HSE06 run on InAl4BiSb4 (Cm) (remark: without LO-TO splitting) finished: highest Γ-point phonon frequency = 319 1/cm
HSE06 run on Mn-Pt compound MnPt₅ (Cmmm), biaxially strained by -2% in the (010) plane finished: magnetic moment per atom = 0.98 μB per atom
vdW-DF3-opt2 run on SnP3 (Pmm2) finished: N(E) within ~0.2 eV of E_F = 0.410 states/eV per atom
r2SCAN run on InAlN2 (R3m), +1.6% biaxial strain in the (10-10) plane finished: (10-10) out-of-plane strain = -1.177 %
OFR2 run on La-Ru-Rh compound LaRuRh (Imma) finished: N(E) within ~0.2 eV of E_F = 0.765 states/eV per atom
r2SCAN run on ZrTiC (zirconium titanium carbide) (C2/m) finished: E_form = -0.75 eV/atom
PBEsol run on O₄SiTi (I-4) (remark: doubtful) finished: minimum first-shell distance around O = 1.622 Å
AM05 run on TaCo2P2 (P-3m1), on the lattice of ZrCo2P2 finished: calculated bandgap = 0.00 eV
HSE06 run on La-Ni-Ga compound LaNi₂Ga (R-3m) finished: volume per atom = 18.1 Å^3/atom
r2SCAN run on YAgSn2S4 (P2/m), -2% uniaxial strain along [001] finished: calculated E_g^dir = 0.955 eV
SCAN+rVV10 run on NbPtSi (P63mc), on the lattice of HfPtSi finished: N(E) within ~0.2 eV of E_F = 0.941 states/eV per atom
HSE06 run on GaSSi (R-3m) finished: calculated E_g^dir = 1.753 eV
GFN1-xTB (tight binding) run on AsGa₃P₂ (Imm2) finished: volume per atom = 22.9 Å^3/atom
r2SCAN+SOC run on C₄CdN₄PbS₄ (C2) (remark: doubtful: it relaxed to a cell whose proportions differ from the given one's by over 8%) finished: E_form = 0.06 eV/atom
PET-MAD-S 1.6 (machine-learned potential) run on ScAuS₂ (scandium gold sulfide) (R3m) (remark: without LO-TO splitting) finished: highest Γ-point phonon frequency = 388 1/cm
r2SCAN run on ordered CsBr₀.₇₅I₀.₂₅ (Cmmm), same cell size and shape as Fr₄Br₃I (remark: without LO-TO splitting) finished: highest Γ-point phonon frequency = 71 1/cm